Simulation summary

hydroxyl-covered monoclinic HfO2(-111) with OH densities of 2.3 nm⁻² (terminal) and 2.3 nm⁻² (bridging), C atom (in C16H40N4Ta; bonded to N and 3 C) of reacted Ta(NtBu)(NEt2)3 (turned into C16H40N4Ta (with H from the slab, on O)), coverage 0.57 per nm²
functional: r2SCAN ΔSCF on r2SCAN+rVV10 geometries
remark: its lab check passed, but had no case like this; other products may be lower
BE(C 1s) relative to E_vac of the surface prior to adsorption (single-line experimental calibration): 290.74 eV

bare W(110) slab, C atom (in C4O4W; bonded to O and W, and to 2 W of the surface) of the adsorbed product of the step W(CO)5* → W(CO)4* + CO* (earlier: W(CO)6 dissociates at its bond to CO), coverage 0.88 per nm²
functional: r2SCAN ΔSCF on r2SCAN+rVV10 geometries
remark: its lab check passed, but had no case like this; the product may have lower forms
C 1s BE (vs. E_F, one-point calibration to experiment): 284.42 eV

amorphous Ta2O5 with 4.7 OH per nm², C atom (in C8H26HfN4; bonded to 3 H and N; C-N 1.45 Å; one of 7 alike) of reacted Hf(NMe2)4 (turned into C8H26HfN4 (with H2 from the slab, on O)), coverage 0.79 per nm²
functional: HSE06 ΔSCF on r2SCAN+rVV10 geometries
remark: its lab check passed, but had no case like this; one small patch, and a learned potential made the glass; the surface is metastable, as it has a lower form; other products may be lower
BE(C 1s) relative to E_vac of the surface prior to adsorption (single-line experimental calibration): 290.88 eV

ZnO(10-10) (wurtzite), hydroxylated, with 3.0 terminal OH/nm², 3.0 bridging OH/nm² and 3.0 H2O/nm², C atom (in C2H6Al; bonded to 3 H and Al; one of 2 alike) of the adsorbed product of the step O-H* + AlMe3 → O-AlMe2* + CH4, coverage 0.75 per nm²
functional: HSE06 ΔSCF on r2SCAN+rVV10 geometries
remark: its lab check passed, but had no case like this; the product may have lower forms
BE(C 1s) relative to E_vac of the surface prior to adsorption (single-line experimental calibration): 287.94 eV

bare cubic TaN(100), distorted, C atom (bonded to 3 C) of intact adsorbed Ru(EtCp)2, coverage 0.65 per nm²
functional: r2SCAN ΔSCF on r2SCAN+rVV10 geometries
remark: its lab check passed, but had no case like this; the thin slab distorts; the surface is metastable, as it has a lower form; a lower magnetic state wasn't used; partly dissociated, with a bond stretched by over 18%; the slab is probably too thin, so it may be 0.4 eV off; a bond of the surface opens
C 1s BE (vs. E_F, one-point calibration to experiment): 284.19 eV

Si0.5Ge0.5(100)(2×1) surface with one chlorine atom bonded to each end of every dimer, C atom (in C2H5; bonded to 3 H and C) of reacted AlEt3 (split into C4H10AlCl (with Cl from the slab, with no bond to the surface) and C2H5 (on Si)), coverage 0.82 per nm²
functional: HSE06 ΔSCF on r2SCAN+rVV10 geometries
remark: its lab check passed, but had no case like this; one random arrangement of the alloy; other products may be lower
BE(C 1s) relative to E_vac of the surface prior to adsorption (single-line experimental calibration): 289.75 eV

amorphous Al2O3 with 7.2 F atoms/nm², C atom (bonded to 3 H and Si; C-Si 1.85 Å) of intact adsorbed SiMe2(NMe2)2, coverage 0.90 per nm²
functional: HSE06 ΔSCF on r2SCAN+rVV10 geometries
remark: its lab check passed, but had no case like this; one small patch, and a learned potential made the glass; the surface is metastable, as it has a lower form
BE(C 1s) relative to E_vac of the surface prior to adsorption (single-line experimental calibration): 291.26 eV

bare Co(0001) slab, C atom (bonded to 2 H and 2 C; one of 2 alike) of intact adsorbed BuNH2, coverage 1.19 per nm²
functional: r2SCAN ΔSCF on r2SCAN+rVV10 geometries
remark: its lab check passed, but had no case like this; the hole is probably overscreened in this small cell
C 1s BE (vs. E_F, one-point calibration to experiment): 284.96 eV

bare Al(111), C atom (in C6O5W; bonded to O and W; one of 5 alike) of reacted W(CO)6 (split into C6O5W (on Al) and O (on Al)), coverage 0.91 per nm²
functional: PBEsol ΔSCF on r2SCAN+rVV10 geometries
remark: its lab check passed, but had no case like this; other products may be lower
C 1s BE (vs. E_F, one-point calibration to experiment): 286.08 eV

bare Cu(100) slab, C atom (bonded to 3 H and N; one of 4 alike) of intact adsorbed SiMe2(NMe2)2, coverage 0.99 per nm²
functional: RPBE ΔSCF on r2SCAN+rVV10 geometries
remark: its lab check passed, but had no case like this; the hole is probably overscreened in this small cell
C 1s BE (vs. E_F, one-point calibration to experiment): 285.98 eV

adsorbate-free 4H-SiC(11-20) surface, C atom (in C5H7O2; bonded to 3 H and C; one of 2 alike) of reacted acetylacetone (enol) (split into C5H7O2 (on C and Si) and H (on C)), coverage 0.93 per nm²
functional: r2SCAN ΔSCF on r2SCAN+rVV10 geometries
remark: other products may be lower
BE(C 1s) relative to E_vac of the surface prior to adsorption (single-line experimental calibration): 289.94 eV
C 1s binding energy shift relative to the substrate peak: 2.13 eV
initial-state contribution to the C 1s core-level shift relative to the substrate peak: 0.25 eV
final-state contribution to the C 1s core-level shift relative to the substrate peak: 1.88 eV

bare Ir(111) slab, C atom (in CO; bonded to O, and to Ir of the surface) of the adsorbed product of the step Ni(CO)4 → Ni(CO)3* + CO*, coverage 0.98 per nm²
functional: PBEsol ΔSCF on r2SCAN+rVV10 geometries
remark: its lab check passed, but had no case like this; the product may have lower forms
C 1s BE (vs. E_F, one-point calibration to experiment): 286.13 eV

bare Pt(111), C atom (in CH3; bonded to 3 H, and to Pt of the surface) of the adsorbed product of the step OMe* → O* + CH3* (earlier: OMe is adsorbed alone), coverage 0.94 per nm²
functional: PBEsol ΔSCF on r2SCAN+rVV10 geometries
remark: the program warned about the relaxation's electronic state; the product may have lower forms
C 1s BE (vs. E_F, one-point calibration to experiment): 283.05 eV

gaseous dicobalt octacarbonyl (Co2(CO)8), C atom (bonded to O and Co; one of 6 alike), isolated molecule
functional: r2SCAN ΔSCF on r2SCAN+rVV10 geometries
C 1s CEBE (vs. vacuum, calibrated to one measured line): 293.85 eV
C 1s chemical shift referenced to the carbon atom bonded to 4 H in the free CH4 molecule: 3.01 eV
initial-state C 1s chemical shift referenced to C bonded to 4 H atoms in the free CH4 molecule: 4.58 eV
C 1s core-level shift minus its initial-state part, relative to C bonded to 4 H in gas-phase CH4: -1.57 eV

α-cristobalite SiO2 (101) with silanol number α_OH = 4.9 nm⁻² (single silanols), C atom (in C7H9O3Ru; bonded to H, 2 C and Ru; one of 2 alike) of the adsorbed product of the step O-Ru(EtCp)* + O3 → O-Ru(EtCpO3)* (earlier: Ru(EtCp)(dmpd) binds at O-H and loses dmpd as Hdmpd; dmpd = 2,4-dimethylpentadienyl), coverage 0.61 per nm²
functional: HSE06 ΔSCF on r2SCAN+rVV10 geometries
remark: its lab check passed, but had no case like this; the product may have lower forms
BE(C 1s) relative to E_vac of the surface prior to adsorption (single-line experimental calibration): 290.32 eV

bare Mo(110) slab, C atom (bonded to H, O and 2 C; one of 4 alike) of intact adsorbed Hf(OiPr)4, coverage 0.65 per nm²
functional: r2SCAN ΔSCF on r2SCAN+rVV10 geometries
remark: its lab check passed, but had no case like this
C 1s BE (vs. E_F, one-point calibration to experiment): 286.39 eV

bare β-Si3N4(0001), C atom (bonded to 2 H and C, and to N of the surface) of intact adsorbed C2H4, coverage 0.67 per nm²
functional: HSE06 ΔSCF on r2SCAN+rVV10 geometries
remark: its lab check passed, but had no case like this; the surface is metastable, as it has a lower form
BE(C 1s) relative to E_vac of the surface prior to adsorption (single-line experimental calibration): 291.48 eV

hydroxylated anatase TiO2(001), with 4.7 terminal OH per nm², C atom (in C11H19O2Ti; bonded to 3 H and C; 2.1 Å above the adsorbate-free surface's top heavy atom; one of 2 alike) of the adsorbed product of the step O-Ti(C5Me5)(OMe)2* + H2O → O-Ti(C5Me5)(OH)(OMe)* + MeOH (earlier: Ti(C5Me5)(OMe)3 binds at O-H and loses OMe as MeOH), coverage 0.78 per nm²
functional: r2SCAN ΔSCF on r2SCAN+rVV10 geometries
remark: its lab check passed, but had no case like this; the real surface's full reconstruction is left out; the product may have lower forms
BE(C 1s) relative to E_vac of the surface prior to adsorption (single-line experimental calibration): 290.51 eV

pristine AlN (10-10) facet, C atom (bonded to H, 2 C and Co; one of 5 alike) of intact adsorbed CoCp(CO)2, coverage 1.08 per nm²
functional: HSE06 ΔSCF on r2SCAN+rVV10 geometries
remark: its lab check passed, but had no case like this
BE(C 1s) relative to E_vac of the surface prior to adsorption (single-line experimental calibration): 290.16 eV

Ru(0001) with one fcc-bound H atom per top-layer Ru atom, C atom (in C8H21HfO4; bonded to 3 H and C; C-C 1.52 Å; one of 3 alike) of reacted Hf(OEt)4 (turned into C8H21HfO4 (with H from the slab, on Ru)), coverage 0.63 per nm²
functional: r2SCAN ΔSCF on r2SCAN+rVV10 geometries
remark: its lab check passed, but had no case like this; other products may be lower
C 1s BE (vs. E_F, one-point calibration to experiment): 284.54 eV

hydroxylated monoclinic ZrO2 (-111) facet with 4.5 μ-OH groups per nm², C atom (bonded to H and 2 C; one of 5 alike) of intact adsorbed PhSH, coverage 0.75 per nm²
functional: PBEsol ΔSCF on r2SCAN+rVV10 geometries
remark: its lab check passed, but had no case like this; at best metastable, as a reacted form is lower
BE(C 1s) relative to E_vac of the surface prior to adsorption (single-line experimental calibration): 289.69 eV

bare β-Ga2O3(010), C atom (in C2H5; bonded to 3 H and C) of reacted GaEt3 (split into C4H10Ga (on O) and C2H5 (on Ga)), coverage 0.73 per nm²
functional: r2SCAN ΔSCF on r2SCAN+rVV10 geometries
remark: its lab check passed, but had no case like this; the surface is metastable, as it has a lower form; other products may be lower
BE(C 1s) relative to E_vac of the surface prior to adsorption (single-line experimental calibration): 290.51 eV

TiN(111), with a full layer of NH in the places of the next N, C atom (in C7H13N2Ti; bonded to H, 2 C and Ti; one of 5 alike) of the adsorbed product of the step N-Ti(C5H5)(NMe2)2* + NH3 → N-Ti(C5H5)(NH2)(NMe2)* + HNMe2 (earlier: TiCp(NMe2)3 binds at N-H and loses NMe2 as HNMe2), coverage 1.08 per nm²
functional: r2SCAN ΔSCF on r2SCAN+rVV10 geometries
remark: its lab check passed, but had no case like this; an idealized termination; the product may have lower forms; the hole is probably overscreened in this small cell; a charge-transfer final state, so the main line may lie higher
C 1s BE (vs. E_F, one-point calibration to experiment): 285.50 eV

bare Ta(110) slab, C atom (in C2H5Al; bonded to 3 H and Al) of reacted AlMe3 (split into C2H5Al (on Ta), H (on Ta) and CH3 (on Ta)), coverage 0.81 per nm²
functional: r2SCAN ΔSCF on r2SCAN+rVV10 geometries
remark: its lab check passed, but had no case like this; other products may be lower; a charge-transfer final state, so the main line may lie higher
C 1s BE (vs. E_F, one-point calibration to experiment): 283.50 eV